Simulation summary

Crystal; System; Theory; Shortest adsorbate-surface H(ads)···Br(surf) contact (non-bonded) [angstrom]
EtOH adsorbed on Si(100)-(2×1), with one Br on each dimer atom; molecularly adsorbed at 0.85 per nm²; r²SCAN+rVV10; 2.83